With HSE06, we obtain for a freestanding sheet of GaSe a calculated band gap of 3.01 eV.